Computed values

| Compound | Space group | System | Functional | Remark | Result |
|---|---|---|---|---|---|
| ordered Ge0.3125Si0.6875 | P1 | In_Ge, 1a site, fractional coordinates 0.49, 0.43, 0.69, growth limit where the defect forms most readily | r2SCAN with HSE06 band edges | - | energy of formation for net charge 0 with the electron chemical potential at the VBM 1.39 eV; energy of formation for net charge -1 with the electron chemical potential at the VBM 1.42 eV |
| ScZrMo4 | F-43m | dilute Sn impurity | DFT (r2SCAN) | it replaces Mo | ΔH_soln (at solute saturation) 1.86 eV; volume change ΔV 6.3 Å³ per solute atom |